{"formula": "La2CuCoO6", "sg": "P21/c", "xc": "HSE", "theoretical smallest direct band-gap energy Eg,dir [eV]": 2.10}
{"formula": "LaV(PO4)2", "sg": "C2/m", "xc": "HSE", "theoretical Eg [eV]": 3.24}
{"formula": "Rb2CoVS4", "sg": "Fddd", "xc": "r2SCAN+rVV10", "effective mass of holes in the a direction [m_e]": 1.2, "hole eff. mass (c direction) [m_e]": 17}
{"formula": "CsLiCeBr6", "sg": "P-31c", "xc": "r2SCAN with spin–orbit coupling", "spin splitting of the valence band [meV]": 0.00, "linear spin-splitting coefficient for holes [eV Å]": 0.00, "spin splitting of the conduction band [meV]": 0.00, "conduction-band spin-splitting coefficient α [eV Å]": 0.00}
{"formula": "Hf2Nb3P2", "sg": "C2/m", "xc": "r²SCAN", "Hf 5d projected DOS at the Fermi level (states/eV per Hf atom)": 0.35, "Nb 4d projected DOS at the Fermi level (states/eV per Nb atom)": 0.68, "P 3p projected DOS at the Fermi level (states/eV per P atom)": 0.068}
{"formula": "V4W2Ga3C3", "sg": "C2/c", "xc": "r²SCAN", "V 3d projected DOS at the Fermi level (states/eV per V atom)": 1.02, "W 5d projected DOS at the Fermi level (states/eV per W atom)": 0.57, "Ga 4s projected DOS at the Fermi level (states/eV per Ga atom)": 0.009, "Ga 4p projected DOS at the Fermi level (states/eV per Ga atom)": 0.097, "C 2p projected DOS at the Fermi level (states/eV per C atom)": 0.044}
{"formula": "La8Mg2Al", "sg": "C2/m", "xc": "r²SCAN", "plasma energy ħω_p [eV]": 2.34, "rms electron group velocity at EF [×10⁵ m/s]": 2.58, "bulk resistivity × electron mean free path [×10⁻¹⁶ Ω m²]": 25.0, "lowest Drude plasma frequency [eV]": 2.02, "maximum plasma frequency [eV]": 2.49, "ρλ product along the best axis [×10⁻¹⁶ Ω m²]": 22.2}
{"formula": "pyrochlore Lu2Mn2O7", "xc": "r2SCAN+U", "mean Mn spin moment together with the spin it induces in its surroundings [μ_B]": 3}